Co (0001), bare, tricarbonyl(2,3-dimethylbutadiene)ruthenium adsorbed, cell footprint 0.84 nm² | RPBE//r2SCAN+rVV10 (remark: not checked against measurements) | molecular adsorption energy (negative if bound): 0.07 eV
F-terminated amorphous SiO2 (4.1 F nm⁻²), butanethiol adsorbed, cell footprint 1.45 nm² | ωB97M-V//r2SCAN+rVV10 (remark: not checked against measurements; one patch of a glass that a learned potential made; the slab has a lower form) | molecular adsorption energy (negative if bound): -0.72 eV
pristine TiN(100), bis(ethylbenzene)molybdenum adsorbed on a full inhibitor layer of bis(dimethylamino)dimethylsilane (bound by SiMe2(NMe2)2 → SiC4H12N* + C2H6N*; 1.1 per nm²), cell footprint 1.78 nm² | rev-vdW-DF2//r2SCAN+rVV10 (remark: not checked against measurements; a structure isn't fully relaxed) | molecular adsorption energy (negative if bound): -0.66 eV
Cu (111), bare, RuO4 adsorbed on a full inhibitor layer of aniline (bound by aniline → C6H6N* + ½ H2; 5.4 per nm²), cell footprint 1.48 nm² | optB88-vdW//r2SCAN+rVV10 (remark: not checked against measurements) | molecular adsorption energy (negative if bound): -0.66 eV